CH<sub>3</sub>N(C)CHCH(O)N(CH)CH<sub>3</sub>* → CH<sub>3</sub>N(C)CH(O)CHN(C)CH<sub>3</sub>* + H* on Co(0001) by rev-vdW-DF2 (remark: this method missed its lab check) → activation energy (E<sub>a</sub>) relative to the adsorbed reactant state 0.16 eV
dissociation of cyclo[C(CH)CCHCHCH]* into cyclo[C(CH)CCCHCH]* and H* on the Si-terminated IrSi(011) surface (axes b < a < c) by RPBE//rev-vdW-DF2 → activation energy (E<sub>a</sub>) relative to the adsorbed reactant state 1.36 eV
Cu(acac)2(ad) → Cu(CH<sub>3</sub>C(O)CHC(CH<sub>2</sub>)O)(acac)(ad) + H(ad) on the (111) face of copper, acac: acetylacetonate by rev-vdW-DF2 (remark: this method missed its lab check) → activation energy (E<sub>a</sub>) relative to the adsorbed reactant state 1.10 eV, transition-state energy relative to the gas-phase reactant -0.45 eV
the reaction W((CH3)3CN)(N(CH3)2)* → W((CH3)3CN)* + N(CH3)2* on Si-terminated tetragonal WSi2(112) by optB88-vdW//rev-vdW-DF2 (remark: the same calculation in rev-vdW-DF2 missed its lab check) → activation energy (E<sub>a</sub>) relative to the adsorbed reactant state 0.50 eV